When interstitial Ru in monoclinic HfO2 (P21/c) (net spin 0 μB at charge 0 and 1 μB at charge -1, in a metastable form at charge 0) is calculated with HSE06 (remark: a lower electronic state was found; one charge is never the lowest (negative U); the host also self-traps holes; such values missed their lab check), the free-to-bound emission linewidth at 0 K (hole capture in charge state -1) is 0.48 eV. When V_Si in zinc-blende SiC (N↑ − N↓ equivalent to 2 μB at q = 0 and 3 μB at q = -1, higher-lying local minimum at q = 0) is calculated with DD-r²SCAN (remark: may be a broken-symmetry spin state; such values missed their lab check), the 0 K emission peak width (FWHM) for capture of a CBM electron by the 0 charge state is 0.32 eV and the free-to-bound emission linewidth at 0 K (hole capture in charge state -1) is 0.32 eV. We ran r²SCAN on Si on N's site in beta-Si3N4 (P63/m) (on the N site with 3 Si neighbours at a mean 1.74 Å, net spin 1 μB at charge 0 and 0 μB at charge -1, in a metastable form at charge 0) (remark: one charge is never the lowest (negative U); such values missed their lab check) and found that its 0 K emission peak width (FWHM) for capture of a CBM electron by the 0 charge state is 0.51 eV and its free-to-bound emission linewidth at 0 K (hole capture in charge state -1) is 0.47 eV. When Cu_Si in diamond cubic Si (net magnetization 1 μB (q = 0), 0 μB (q = -1)) is calculated with HSE06 (remark: the spin is unsure; a lower electronic state was found; such values missed their lab check), the free-to-bound emission linewidth at 0 K (hole capture in charge state -1) is 0.09 eV.